DFT results

When gaseous InH2(hmds)⁺ (doublet, cation of: (bis(trimethylsilyl)amido)dihydridoindium) is calculated with ωB97X-D3(BJ), the In partial atomic charge (Hirshfeld) is 0.60 e, the stockholder (Hirshfeld) charge on each H atom attached solely to the central In is -0.09 e, the Hirshfeld charge on the bis(trimethylsilyl)amido ligand is 0.58 e, the Hirshfeld spin density on In is 0.02, the Hirshfeld spin density on each terminal H of the central In atom is 0.01 and the Hirshfeld spin population on the bis(trimethylsilyl)amido ligand is 0.96.

We ran B2GP-PLYP-D3(BJ)//ωB97X-D3(BJ) on the gas-phase dissociative electron attachment e⁻ + SiF3Cl → SiF3 + Cl⁻ (remark: not checked against measurements) and found that its thermodynamic threshold energy at 0 K is 1.43 eV.

When an inhibitor layer of imidazole (bound by imidazole → C3H3N2* + ½ H2) on clean W(110) surface (supercell area 1.48 nm², surface density 0.7 molecules per nm²) is calculated with r2SCAN+rVV10, the mean interatomic distance of the C-W bonds to the surface is 2.34 Å, the mean interatomic distance of the N-W bonds to the surface is 2.35 Å, the average Bader charge on each molecule's largest adsorbed fragment is -0.84 e and the change in surface dipole moment per simulation cell from the uninhibited surface (positive when its positive end faces outward) is 0.76 e Å.

When a free-standing HfO2 slab (parent phase: polar orthorhombic Pca21, orientation: (111), cation layers: 5) (P along [001], double-sided H2O adsorption (4 per face) with 1 H⁺ removed at P+ and re-adsorbed at P−, all per 45 Å² cell) is calculated with one-shot HSE06 on r2SCAN+rVV10 orbitals and geometries (remark: this method missed its lab check; some molecules are loosely bound and turn easily; sensitive to the arrangement of H; the k-mesh can miss a band edge), the IP (bulk VBM, P⁺ surface) is 6.98 eV and the ionization energy (IE) from the bulk VBM at the face with negative polarization charge is 5.98 eV.